DFT results

Q: What does Tsu-Esaki tunnelling with the PBEsol/HSE06 barrier and PBEsol band mass give for the ZrN electrode on 1.8-nm-thick HfO2 and 0.7-nm-thick SiO2 with 1 zirconium atom(s) in the capping plane, 3 oxygen-plane and 4 contact-plane sites unoccupied, and 1 carbon atom(s) in the second plane?
A: The log₁₀ of the gate current density J_g is -3.06 A/cm².